{"formula": "bare TiN(100) slab", "case": "reaction MoOF4 → MoOF3* + F* at a full inhibitor layer of aniline (bound by aniline → C6H6N* + ½ H2; 4.5 per nm²), less one molecule per cell,, 1.78 nm² cell, gas at 10 Pa", "xc": "transition-state theory on rev-vdW-DF2//r2SCAN+rVV10", "remark": "not checked against measurements; from a constrained structure, not a true saddle; with estimated vibrations", "base-10 logarithm of the reverse rate coefficient in s⁻¹ at 400 °C": 4.4, "log10 of the fraction of impinging molecules that react at 400 °C": 0.0}
{"formula": "amorphous InGaZnO4 with a low mass density of 4.75 g cm⁻³", "case": "In atom (bonded to 5 O; 3.30 Å from the defect) at an O vacancy holding two H (charge 0; as two H on metals; the missing O was bonded to 2 In, 1 Ga and 1 Zn; nearest metals Zn at 2.0 Å, Ga at 2.4 Å, In at 2.5 Å, In at 2.5 Å and Ga at 3.3 Å)", "xc": "r2SCAN meta-GGA", "remark": "such values missed their lab check, which had only other elements; a learned potential made the glass", "¹¹⁵In quadrupole coupling C_Q (eQV_zz/h) [MHz]": 204, "asymmetry parameter η of the electric field gradient tensor": 0.75}
{"formula": "amorphous Al2O3 with 7.2 OH per nm²", "case": "reaction O-H* + MoCl5 → O-MoCl4* + HCl at a full inhibitor layer of pivalic acid (bound by tBuCOOH + OH* → C5H9O2* + H2O; 3.6 per nm²), less one molecule per cell,, 1.11 nm² cell, gas at 10 Pa", "xc": "transition-state theory on HSE06-D3(BJ)//r2SCAN+rVV10", "remark": "not checked against measurements; from a constrained structure, not a true saddle; one patch of a glass that a learned potential made; the slab has a lower form; the true top may be higher; with estimated vibrations", "log10 of the surface reaction rate constant relative to the adsorbed state, k in s⁻¹, T = 400 °C": 2.2}
{"formula": "gaseous NbF5(NH3)⁺", "case": "doublet, in loosely held pieces, cation of: amminepentafluoroniobium", "xc": "ωB97X-D3(BJ)", "zero-point vibrational energy (ZPVE) [eV]": 1.247}
{"formula": "titanium disilicide", "sg": "#70", "case": "F interstitial, another low site, F next to 2 Si and 1 Ti, host Si displaced off the lattice sites, 1.14 Å from the nearest ideal Si site", "xc": "r2SCAN meta-GGA", "remark": "rough, from a coarse k-mesh", "defect relaxation volume [Å^3]": 12.0}
{"formula": "Rh", "sg": "Fm-3m", "case": "Se on Rh's site at the top of the slip by 1/6[11-2] on (111)", "xc": "r2SCAN meta-GGA", "QTAIM charge of Se in the site adjacent to the fault plane [e]": -0.12, "distance between selenium and its closest atom, for Se on the site nearest the fault plane [Å]": 2.619, "net atomic charge of Se from Bader analysis, far from the fault [e]": -0.12, "shortest interatomic distance to Se at a site far from the fault [Å]": 2.677, "relaxation volume far from the fault [Å^3]": 2.6}
{"formula": "the gas-phase reaction IrCp(cod) → IrCp + cod", "case": "cod: 1,5-cyclooctadiene", "xc": "a collision-limit estimate on PBE0-D3(BJ)", "remark": "not checked against measurements", "common logarithm of an upper bound on the high-pressure-limit rate constant in s⁻¹ at 200 °C": -34.5, "common logarithm of an upper bound on the high-pressure-limit rate constant in s⁻¹ at 300 °C": -24.9, "common logarithm of an upper bound on the high-pressure-limit rate constant in s⁻¹ at 400 °C": -18.1}
{"formula": "La4MgIr", "sg": "#216", "case": "r2SCAN structure", "xc": "r2SCAN+SOC + Boltzmann transport with a constant mean free path", "remark": "not checked against measurements", "transverse Lorentz-force magnetoresistance Δρ/ρ (mean over three axes, B × MFP = 100 T nm) [%]": 3.4, "transverse Lorentz-force magnetoresistance Δρ/ρ (mean over three axes, B × MFP = 1000 T nm) [%]": 92, "relative resistivity change from orbital motion in a longitudinal magnetic field, averaged over three axes at Bℓ = 100 T nm [%]": 1.2, "relative resistivity change from orbital motion in a longitudinal magnetic field, averaged over three axes at Bℓ = 1000 T nm [%]": 14}
{"formula": "gas-phase reaction Al(hfac)(CH3)2 → Al(CH3)2 + hfac", "case": "hfac: hexafluoroacetylacetonate", "xc": "a collision-limit estimate on CCSD(T)//PBE0-D3(BJ) with Lindemann falloff", "remark": "not checked against measurements", "log10 of the upper limit to the rate constant in s⁻¹ at 300 °C in 100 Pa of N2": -31.9}
{"formula": "cyclo[C(CHC)CHCHCHCHCH] adsorbed on Mo(111)", "xc": "RPBE//rev-vdW-DF2", "remark": "the same calculation in rev-vdW-DF2 missed its lab check", "reaction energy of formation from gaseous CH4 and gaseous H2 [eV]": 9.05}
{"formula": "amorphous HfO2 with 6.7 OH per nm²", "case": "reaction [C4H10N]* + HfCp(NMe2)3 → NMe2* + [C4H10N]Hf(C5H5)(NMe2)2 (HfCp(NMe2)3 = (cyclopentadienyl)tris(dimethylamido)hafnium) at a full inhibitor layer of butylamine (bound by BuNH2 + OH* → C4H10N* + H2O; 4.2 per nm²), less one molecule per cell,, 1.19 nm² cell", "xc": "HSE06-D3(BJ)//r2SCAN+rVV10", "remark": "not checked against measurements; from a constrained structure, not a true saddle; one patch of a glass that a learned potential made; the constraint may raise the top", "transition-state energy relative to the separated reactants [eV]": 0.62, "energy barrier with respect to the adsorbed state [eV]": 1.48}
{"formula": "CH3C(CH2)NCCHN adsorbate on the Co/Si-terminated CoSi(100) facet", "xc": "RPBE//rev-vdW-DF2", "remark": "the same calculation in rev-vdW-DF2 missed its lab check", "ΔE_form with CH4, NH3 and H2 gases as the energy reference [eV]": 8.18}
{"formula": "AlCl2* → AlCl* + Cl* on Ru(0001)", "xc": "harmonic transition-state theory on rev-vdW-DF2", "remark": "this method missed its lab check on barriers", "log10 of the forward rate coefficient in s⁻¹ at 200 °C": 12.0, "log10 of the forward rate coefficient in s⁻¹ at 300 °C": 12.1, "log10 of the forward rate coefficient in s⁻¹ at 400 °C": 12.1, "log10 of the site-normalized backward rate constant in s⁻¹ at unit coverages, 300 °C": 8.2}
{"formula": "gas-phase dissociation TeH(OMe) → Te(OMe) + H", "xc": "PBE0-D3(BJ)//ωB97X-D3(BJ)", "remark": "not checked against measurements", "bond dissociation energy at 0 K [eV]": 2.54}
{"formula": "a-SiO2 with OH coverage of 4.1 nm⁻²", "case": "C atom (in C7H11HfN; bonded to H, 2 C and Hf; one of 5 alike) of the adsorbed product of the step O-H* + O-Hf(C5H5)(NMe2)2* → (O)2Hf(C5H5)(NMe2)* + HNMe2 (earlier: HfCp(NMe2)3 binds at O-H and loses NMe2 as HNMe2), coverage 0.69 per nm²", "xc": "HSE06 ΔSCF on r2SCAN+rVV10 geometries", "remark": "not checked against measurements; one small patch, and a learned potential made the glass; the surface is metastable, as it has a lower form; the product may have lower forms", "shift in carbon 1s binding energy from that of carbon bonded to H, 2 C and Hf in gaseous cyclopentadienyltris(dimethylamido)hafnium [eV]": 0.83}
{"formula": "WC", "sg": "P-6m2", "case": "free-standing 0.97 nm diameter [10-10] nanowire, 36 atoms per repeat, as W18C18", "xc": "RPBE on rescaled r2SCAN geometries", "remark": "this method missed its lab check on elements' work functions", "work function [eV]": 4.23}